Computed values

rhombohedral Sc₂Se₃ [R-3m] was studied in SevenNet-0+D3(BJ) (machine-learned potential), where its formation energy equals -1.73 eV/atom. Co on the Pt site in rhombohedral RuPt₂Al₄ [R-3m] (1 in every 8 substituted) was studied in HSE (remark: doubtful), where its substitution energy equals 2.74 eV.